| crystal | symmetry | functional | average volume per atom [Å³/atom] |
|---|---|---|---|
| Ti8Si | I4/mmm | r2SCAN | 16.5 |